We ran MACE-MPA-0 (machine-learned potential) on Au3HgPt4Zr (space group Fmm2, no. 42) (remark: doubtful: the cell and its end members may not have kept one structure) and found that its energy of mixing ΔE_mix (reference states: ZrPt4Au4 and ZrPt4Hg4, both in space group I4/mmm) is -9.674 meV atom⁻¹.
We ran r²SCAN on AuHg3Pt4Zr (space group Fmm2, no. 42) (remark: doubtful: the cell and its end members may not have kept one structure) and found that its energy of mixing ΔE_mix (reference states: ZrPt4Au4 and ZrPt4Hg4, both in space group I4/mmm) is -1.841 meV atom⁻¹.